Compound; Space group; System; Method; Remark; m_e* [mₑ]
Ba2HfZrO6; P4/mmm; -2.4% biaxial strain in the (110) plane; GGA-PBEsol; -; 0.46
rhombohedral Cu2TaNbO6; R3; -; GGA-PBE; -; 0.64
MoO3; -; sheet, -1.5% biaxial strain in its plane; GLLB-SC; -; 0.54
monoclinic In2GeSiO7; Cm; -; LDA; -; 0.29
orthorhombic HfTeO4; Cmmm; -; LDA; doubtful; 0.43
rhombohedral Sc3InN4; R-3m; -3% biaxial strain in the (0001) plane, other dimensions held; LAK; -; 0.45
monoclinic yttrium oxyorthogermanate; C2/c; -2.4% biaxial strain in the (100) plane; GGA-PBEsol; -; 0.46
orthorhombic MgCdGa2Al2O8; Imm2; -1% uniaxial strain along [100]; MS2; -; 0.29
B3 aluminum monophosphide; -; -1.6% biaxial strain in the (111) plane; WC; -; 0.32
ZnV2O6; C2; -; LAK; doubtful; 3.64
Mg2GeO4; P-3m1; +0.8% uniaxial strain along [11-20]; GGA-PBE; -; 0.37
orthorhombic Ga2BP3; Imm2; +3% biaxial strain in the (001) plane; GGA-PBEsol; -; 0.33